Simulation summary

1. (CH3)(SiH3)NH bound to a mixed Si–Ge dimer on the silicon (100) surface at an applied strain of −1%: Serenity (CCSD(T)-in-PBE projector embedding) Eb (intact molecule) 1.53 eV, activation barrier for H transfer 0.772 eV, binding energy of the dissociated molecule 2.79 eV, dissociation exothermicity 1.26 eV